Ga3InAg4Ba2 [P-4m2, No. 115] by DFT (r2SCAN) → ρλ along the worst axis 33.1 ×10⁻¹⁶ Ω m²
Ga3RhTa2 [P6_3/mmc, No. 194] by DFT (r2SCAN) → ρλ along the worst axis 22.7 ×10⁻¹⁶ Ω m²
AlRu3Y2 [R-3m, No. 166] by DFT (r2SCAN) → ρλ along the worst axis 13.7 ×10⁻¹⁶ Ω m², transport spin polarisation -1 %
Al3Ti5Hf [P6_3/mcm, No. 193] by DFT (r2SCAN) → ρλ along the worst axis 28.2 ×10⁻¹⁶ Ω m²
La3RhGa3Si2 [P-62m] by DFT (r2SCAN) → ρλ along the worst axis 46.7 ×10⁻¹⁶ Ω m²
BaAu2Sn2 [I4/mmm] by DFT (r2SCAN) → ρλ along the worst axis 16.9 ×10⁻¹⁶ Ω m²
Zn6Pd5Ni [Cmmm, No. 65] by DFT (r2SCAN) → ρλ along the worst axis 15.4 ×10⁻¹⁶ Ω m²
Pd3Pt2Zn2 [C2/m] by DFT (r2SCAN) → ρλ along the worst axis 16.4 ×10⁻¹⁶ Ω m²